At the r2SCAN+rVV10 level, the reaction C3H9OSi* + H2 → C3H10OSi + H* at a full inhibitor layer of (dimethylamino)trimethylsilane (bound by SiMe3(NMe2) + H* → SiC3H9* + C2H7N; 2.7 per nm²) on a-WO$_{3}$ surface (4.1 OH nm⁻²) representing the native oxide of tungsten (slab cell with a surface area of 1.46 nm²) (remark: one patch of a glass that a learned potential made) shows an interatomic distance across the newly formed H–W bond in the relaxed product of 1.74 Å.